Calculated properties

Formula & Space group & Method & Result \\
\hline
Cu$_{3}$In$_{3}$SiSe$_{8}$ & P$\bar{4}$, #81 & r²SCAN+rVV10 & hole effective mass in the ab plane 0.76 m₀; effective mass of holes in the c direction 1.1 m₀ \\
Ca$_{3}$Co$_{2}$O$_{7}$ & Cc, #9 & r²SCAN+U & valence-band hole effective mass at an angle of 2° to the reciprocal axis c* 2.2 m₀; hole effective mass along b 11 m₀; hole effective mass at 2° from the a axis 21 m₀ \\
C$_{14}$H$_{18}$N$_{3}$OP & Cmc2$_{1}$, #36 & r²SCAN+rVV10 & a-axis hole effective mass 7.8 m₀; effective mass of holes in the c direction 9.7 m₀; hole effective mass along b 20 m₀ \\
Sc$_{2}$GeS$_{4}$ & Pnma, #62 & r2SCAN meta-GGA & hole effective mass along b 0.38 m₀; effective mass of holes in the c direction 0.57 m₀; a-axis hole effective mass 1.8 m₀ \\
TaVF$_{6}$ & R$\bar{3}$m, #166 & r²SCAN+U & hole effective mass in the ab plane 9.4 m₀ \\
NaClF$_{6}$ & C2/m, #12 & r²SCAN+rVV10 & hole effective mass along a direction 20° from [101] 1.6 m₀; hole effective mass along b 2.3 m₀; hole effective mass along a direction 11° from [10$\bar{1}$] 15 m₀ \\
TaCuBaS4 & No. 11 & r²SCAN+rVV10 & hole effective mass along b 0.59 m₀; hole effective mass at 4° from the a axis 2.0 m₀; valence-band hole effective mass at an angle of 4° to the reciprocal axis c* 4.1 m₀ \\
Ba$_{13}$Sn$_{8}$Si$_{6}$P$_{22}$ & I$\bar{4}$2m, #121 & r²SCAN+rVV10 & hole effective mass in the ab plane 1.8 m₀; effective mass of holes in the c direction 9.0 m₀ \\
SrVHTeO$_{6}$ & P2$_{1}$/c, #14 & r2SCAN meta-GGA & hole effective mass along b 3.2 m₀; hole effective mass at 28° from the normal to the bc plane 12 m₀ \\
Sr$_{2}$Bi$_{3}$V$_{3}$O$_{14}$ & P$\bar{1}$, #2 & r2SCAN meta-GGA & hole effective mass along b 2.0 m₀; hole effective mass along a direction 18° from [111] 25 m₀; hole effective mass along a direction 24° from [10$\bar{1}$] 48 m₀ \\
Na3YbBr6 & C2 & r²SCAN+rVV10 & hole effective mass at 7° from the a axis 2.6 m₀; hole effective mass along b 3.1 m₀; valence-band hole effective mass at an angle of 7° to the reciprocal axis c* 15 m₀ \\
K2LaNb5O15 & P4/mbm & r2SCAN meta-GGA & hole effective mass in the ab plane 8.4 m₀; effective mass of holes in the c direction 1.5 m₀ \\